Q: What does DFT (r2SCAN) give for the (100) surface of YPt3P (I4mm, #107) (t_film = 7.9 Å)?
A: The work function is 4.08 eV.

Q: What does DFT (PBEsol) give for the (10-10) surface of SrZn2 (P6_3/mmc, #194) (t_film = 5.0 Å) (remark: doubtful)?
A: The density of states within about 0.2 eV of the Fermi level is 0.523 states/eV per atom.

Q: What does DFT (r2SCAN) give for B_i^{×} in Y6Ge2As3Se (P-1, #2) (36-atom simulation cell, with respect to the elemental phases)?
A: The formation energy is 0.35 eV.

Task: estimate the DD-RSH-CAM result for Ti_Ge in perovskite zinc metagermanate (Pnma, #62) (1-in-8 replacement).
Answer: computed widest gap near the Fermi level 5.794 eV and computed gap between filled and empty levels 5.794 eV

Q: What does DFT (PBEsol) give for a neutral Ga-on-Au antisite (site 2 of 4) in Au4Ga3Sn3 (P3m1) (40-atom cell, from the pure elements)?
A: The formation energy is 0.61 eV.

Q: What does PBEsol+DMFT give for RhPtAl2 (P4/mmm, #123)?
A: The largest lasting moment of a d shell in the paramagnet is 0.016 μB, the largest instantaneous moment of a d shell is 1.114 μB and the mass enhancement of the quasiparticles is 1.037.

Task: estimate the DFT (LDA) result for Pt substituting for Ir (6-fold site) in Ir3Ni5Si8 (Cm) (1 in 6) (remark: doubtful: it includes the strain energy of another functional's geometry).
Answer: substitution energy 0.18 eV

Q: What does DFT (PBEsol) give for Bi_As in Co4AsSb3 (Pmm2, #25) (1-in-4 replacement)?
A: The density of states within about 0.4 eV of the Fermi level is 0.719 states/eV per atom.